{"formula": "gaseous SH", "case": "name: sulfanyl radical", "xc": "binary-encounter-Bethe (BEB) theory on Hartree-Fock orbitals with an ωB97M-V threshold", "remark": "not checked against measurements", "Maxwellian electron-impact ionization rate coefficient at T_e = 2 eV [m³/s]": 1.2e-16, "Maxwellian electron-impact ionization rate coefficient at T_e = 3 eV [m³/s]": 1e-15, "Maxwellian electron-impact ionization rate coefficient at T_e = 5 eV [m³/s]": 6.5e-15, "Maxwellian electron-impact ionization rate coefficient at T_e = 10 eV [m³/s]": 3.2e-14}
{"formula": "Ru(EtCp)2 adsorbed on bare Ti(0001)", "case": "coverage 0.84 per nm², reacted: split into RuC14H16 (on Ti) and 2 × H (on Ti), 1 Ru-C and 2 C-H bonds opened", "xc": "vdW-DF2", "remark": "the same calculation in r2SCAN+rVV10 missed its lab check; other products may be lower", "reactive adsorption energy from the gas (negative if exothermic) [eV]": -4.34}
{"formula": "clean copper (111) surface", "case": "reaction [C12H28NSi]* + Hf(NMe2)4 → NMe2* + [C12H28NSi]Hf(NMe2)3* (Hf(NMe2)4 = tetrakis(dimethylamido)hafnium) at a full inhibitor layer of (dimethylamino)dimethyl(octyl)silane (bound by SiMe2(nOct)(NMe2) → SiC12H28N* + ½ H2; 1.3 per nm²), surface cell area 1.48 nm², p = 10 Pa", "xc": "transition-state theory on optB88-vdW//r²SCAN+rVV10", "remark": "not checked against measurements; an unconfirmed saddle; the product can fall back, so it assumes a further step that takes 1 s; with estimated vibrations", "log10(net TOF / s⁻¹) at 150 °C, without competing reactions": -21.5, "log10(net TOF / s⁻¹) at 250 °C, without competing reactions": -20.9, "log10(net TOF / s⁻¹) at 350 °C, without competing reactions": -20.5}
{"formula": "substrate-free brookite-type TiO2 film ((100) orientation, 6 cation layers)", "case": "3 adsorbed HF per face per 28 Å² surface unit cell, indices based on a 9.2 × 5.4 × 5.1 Å unit cell", "xc": "HSE06 on r²SCAN+rVV10 geometries", "remark": "not checked against measurements", "surface energy γ (mean of both faces, relative to the crystal and free HF at 0 K) [J/m^2]": -1.0, "mean HF uptake energy per molecule, relative to the adsorbate-free film (negative if downhill) [eV]": -1.169}
{"formula": "single oxygen vacancy near the interface between (100)-oriented orthorhombic Hf0.5Zr0.5O2 and the amorphous SiO2 beneath it", "case": "3.0 Å from interface 1 on the o-Hf0.5Zr0.5O2 side, site with 2 Hf and 2 Zr neighbours", "xc": "HSE06", "remark": "one site in one model; a nearby site is lower; a lower state of another sort isn't counted; this method missed its lab check", "CTL (+2/+1) relative to the o-Hf0.5Zr0.5O2 VBM [eV]": 4.06, "transition level below conduction band of orthorhombic Hf0.5Zr0.5O2 (+2/+1) [eV]": 1.51, "trap energy E_T − E_V for the +2/+1 transition, with respect to the a-SiO2 valence band [eV]": 4.67, "CTL (+2/+1) depth below the a-SiO2 CBM [eV]": 2.81}
{"formula": "breaking of the Si–H bond in SiF3-H by aqueous OH⁻", "case": "3 additional explicit water molecules, 1 M etchant, associative mechanism", "xc": "ωB97M-V/C-PCM//B3LYP-D4", "remark": "this method missed its lab check", "Gibbs free energy barrier at 25 °C (largest rise from the reactants or any preceding minimum) [kJ/mol]": 109.4, "log10 k (Eyring, per bond, k in s⁻¹, 25 °C, 1 M etchant)": -6.4}
{"formula": "clean tungsten (110) surface", "case": "reaction iPrOH → OiPr* + H* (by O-H scission; iPrOH = isopropanol), surface cell area 1.13 nm², p = 10 Pa", "xc": "transition-state theory on rev-vdW-DF2//r²SCAN+rVV10", "remark": "this method missed its lab check on sticking probabilities", "log10(net TOF / s⁻¹) at 150 °C, without competing reactions": 4.5, "log10(net TOF / s⁻¹) at 250 °C, without competing reactions": 4.5, "log10(net TOF / s⁻¹) at 350 °C, without competing reactions": 4.4, "log10(net TOF / s⁻¹) at 450 °C, without competing reactions": 4.4}
{"formula": "bixbyite indium oxide", "sg": "Ia-3, No. 206", "case": "Si on the In site paired with a native O interstitial, charge +2, spin 1/2, on the In site with 6 O at a mean 2.19 Å, about C1 symmetry, nucleus: O with 1 O at 1.32 Å and 1 Si at 1.87 Å, part of the defect and with the most spin", "xc": "r²SCAN on HSE06 geometries", "∫(ρ↑ − ρ↓) dV over the atom's Voronoi cell [electrons]": 0.464}
{"formula": "amorphous Na2Si2O5", "case": "reaction Na-O + H2O → Na-OH + H-O of one molecule with one Na-O bond, at one 2.2 Å bond picked as typical, with the attacked Na bonded to 6 O, and the leaving O to 1 Si and 3 Na at angles of 93°, 103° and 124° to the bond", "xc": "r²SCAN+rVV10", "remark": "a learned potential made the glass; other bonds change too", "change in zero-point energy on forming the prereaction complex from the gas-phase molecule and the empty glass [eV]": 0.12}
{"formula": "gas-phase ion-pair dissociation e⁻ + CFBrI → CBrI⁺ + F⁻ + e⁻", "xc": "PBE0-D3(BJ)//ωB97X-D3(BJ)", "remark": "not checked against measurements", "thermodynamic threshold energy at 0 K [eV]": 9.48}
{"formula": "dehydrated amorphous SiO2 with strained, exposed Si sites and 1.4 free OH/nm²", "case": "F atom (bonded to Xe, and to Si of the surface) of intact adsorbed XeF2, areal coverage of 0.69 per square nanometer", "xc": "PBEsol ΔSCF on r²SCAN+rVV10 geometries", "remark": "not checked against measurements; one small patch, and a learned potential made the glass; the surface is metastable, as it has a lower form; at best metastable, as a reacted form is lower; less sure, as electrons probably drifted into a level that the hole pulls down", "F 1s core-level shift with respect to Xe-bound F in gaseous XeF2 [eV]": 1.29}
{"formula": "(Sc, Mo) co-doped anatase TiO2 (2 Sc_Ti + 1 Mo_Ti in 8 f.u.)", "case": "lowest-energy configuration found, relaxed at zero stress, space group Cm, ideal anatase axes a ≤ b, single domain, clamped, 0 K", "xc": "r²SCAN+rVV10 with PBEsol's Born charges and ε∞", "remark": "this method missed its lab check; functionals disagree over twofold along one direction; the cell is polar, so this may be a frozen ferroelectric's response", "mean zero-frequency dielectric permittivity ε(0)": 66.0, "ε_s along a": 112, "static dielectric tensor component ε_bb": 63.0, "static k value in the c direction": 23.0}
{"formula": "InGaZnO4 (amorphous)", "case": "interstitial H (charge 0; as H on metal; nearest metals Zn at 2.0 Å, Ga at 2.3 Å, Ga at 2.5 Å, Zn at 2.6 Å and Zn at 2.7 Å)", "xc": "r²SCAN", "remark": "not checked against measurements; a learned potential made the glass; the structure isn't a minimum in HSE06; this form is never the stable one in HSE06", "standard deviation σ of the entire In, Ga and H hyperfine pattern in ESR [mT]": 20.7, "standard deviation of the full EPR spectrum due to In, Ga and H hyperfine splittings excluding the largest-contributing nucleus [mT]": 4.3, "spin participation ratio (as a fraction of a cell of about 170 atoms)": 0.027}
{"formula": "bare Mo(110)", "case": "MoCl5 adsorbed on a full inhibitor layer of acetic acid (bound by AcOH → C2H3O* + O* + ½ H2; 3.9 per nm²), 1.54 nm² cell", "xc": "transition-state theory on r²SCAN+rVV10", "remark": "not checked against measurements; with estimated vibrations", "Arrhenius activation energy for molecular desorption (400 °C) [eV]": 2.35, "log10 of the attempt frequency for molecular desorption in s⁻¹ at 400 °C": 18.1, "log10[k_des,mol (s⁻¹)] at 250 °C": -4.6, "log10[k_des,mol (s⁻¹)] at 400 °C": 0.5, "log10[k_des,mol (s⁻¹)] at 550 °C": 3.7}
{"formula": "tantalum (Ta)", "sg": "Im-3m, No. 229", "case": "sheared along [-1-11] on (112), cell otherwise free to relax", "xc": "RPBE", "remark": "not checked against measurements; in r2SCAN an instability sets in before the peak", "critical engineering shear strain at the stress peak [%]": 19.1}
{"formula": "the reaction CH3OH* → CH2OH* + H* on Al-terminated Al3Ti(110)", "xc": "harmonic transition-state theory on rev-vdW-DF2", "remark": "this method missed its lab check on barriers; a lower minimum than the products' lies just after the saddle", "common logarithm of the rate constant of the back reaction in s⁻¹ per site, at 300 °C and unit coverages": 1.6}
{"formula": "protolysis reaction WCl6(g) + HN(CH3)2(g) → W(N(CH3)2)Cl5(g) + HCl(g)", "xc": "transition-state theory with Eckart tunneling on ωB97M-V//ωB97X-D3(BJ)", "remark": "this method missed its lab check on rates", "decadic logarithm of the fraction of reactive collisions in the infinite-pressure limit at 100 °C": -15.1, "decadic logarithm of the fraction of reactive collisions in the infinite-pressure limit at 200 °C": -13.0, "decadic logarithm of the fraction of reactive collisions in the infinite-pressure limit at 300 °C": -11.7, "decadic logarithm of the fraction of reactive collisions in the infinite-pressure limit at 400 °C": -10.7}
{"formula": "pristine (100) surface of TiN", "case": "reaction Ru(tmm)(CO)3 → Ru(tmm)(CO)2* + CO* (Ru(tmm)(CO)3 = tricarbonyl(trimethylenemethane)ruthenium) at a full inhibitor layer of butanethiol (bound by BuSH → C4H9S* + ½ H2; 5.6 per nm²), less one molecule per cell,, surface cell area 1.78 nm², p = 10 Pa", "xc": "transition-state theory on rev-vdW-DF2//r²SCAN+rVV10", "remark": "not checked against measurements; a structure isn't fully relaxed; an upper limit; from a constrained structure, not a true saddle; the inhibitors move aside, over an unknown barrier; the reference layer relaxed to a lower form; the true top may be higher; with estimated vibrations", "Arrhenius activation energy referenced to the adsorbed state at 250 °C [eV]": 2.79, "log10 k_fwd (k_fwd in s⁻¹, adsorbed reactant) at 250 °C": -15.6, "log10 of the reactive uptake coefficient at 250 °C": -30.6}
{"formula": "a-InGaO (In:Ga = 1:2)", "case": "O atom (neighbours Ga at 1.88 Å (which has 5 O), Ga at 2.02 Å (6 O), In at 2.17 Å (6 O), In at 2.33 Å (6 O); 2.68 Å from the defect) at an O vacancy (charge +2; the missing O was bonded to 1 In and 2 Ga; nearest metals Ga at 2.1 Å, In at 2.1 Å, Ga at 2.2 Å, Ga at 2.6 Å and Ga at 3.4 Å)", "xc": "LAK ΔSCF on r²SCAN geometries", "remark": "not checked against measurements; a learned potential made the glass; includes a lasting rearrangement of the glass; without the cell's charged background, about 0.2 eV higher per unit of positive charge", "ΔE_B(O 1s) with respect to the pristine-film O average [eV]": 0.25}
{"formula": "CuTiGe", "sg": "Pnma, No. 62", "case": "DFT-r2SCAN optimised structure, b_0 < a_0 < c_0", "xc": "PBEsol", "ballistic conductance per unit area across the (001) plane [×10¹⁵ S/m²]": 0.322, "ballistic conductance per unit area across the (100) plane [×10¹⁵ S/m²]": 0.490, "ballistic conductance per unit area across the (010) plane [×10¹⁵ S/m²]": 0.317, "ballistic conductance per unit area across the (110) plane [×10¹⁵ S/m²]": 0.363, "ballistic conductance per unit area across the (101) plane [×10¹⁵ S/m²]": 0.448, "ballistic conductance per unit area across the (011) plane [×10¹⁵ S/m²]": 0.320}
{"formula": "Ga7Rb", "sg": "R-3m, No. 166", "case": "r2SCAN-optimized geometry", "xc": "r²SCAN + spin-orbit coupling + Boltzmann transport with a constant mean free path", "remark": "the same calculation in r2SCAN missed its lab check; a component's sign depends on the scattering that is assumed; so anisotropic that a polycrystal's value can lie far from the mean", "ordinary R_H (B ∥ a, B → 0, 295 K) [×10⁻¹⁰ m³/C]": -73.8, "low-field ordinary R_H (295 K, H ∥ c) [×10⁻¹⁰ m³/C]": -17.5, "ordinary ⟨R_H⟩ (295 K, B → 0, orientation average) [×10⁻¹⁰ m³/C]": -55.1}
{"formula": "dimerized Si(100) (2×1) with a monolayer of Cl, one on each dimer atom", "case": "S atom (bonded to 2 Si of the surface) of adsorbed atomic S, areal coverage of 0.85 per square nanometer", "xc": "PBEsol ΔSCF on r²SCAN+rVV10 geometries", "remark": "not checked against measurements; a bond of the surface opens", "S 2p3/2 chemical shift referenced to the sulfur atom bonded to 2 H in the free H2S molecule [eV]": -2.77}
{"formula": "pristine C54 TiSi2(001)", "case": "Cl atom (in Cl4Ta; bonded to Ta, and to Ti of the surface; Cl-Ta 2.53 Å, Cl-surface Ti 2.90 Å) of reacted TaCl5 (split into Cl4Ta (on Si and Ti) and Cl (on Ti)), areal coverage of 0.64 per square nanometer", "xc": "r²SCAN+rVV10", "remark": "the thin slab distorts; the surface is metastable, as it has a lower form; other products may be lower", "height along the surface normal, measured from the adsorbate-free slab's topmost heavy atom [Å]": 2.5}
{"formula": "amorphous Ga-Zn oxide (Ga:Zn = 2:1)", "case": "O atom (bonded to 2 Ga and 1 Zn at 1.81 to 1.93 Å), defect-free, quenched sample 1", "xc": "LAK on r²SCAN geometries", "remark": "such values missed their lab check; a learned potential made the glass", "¹⁷O NMR quadrupolar coupling parameter C_Q [MHz]": 4.90}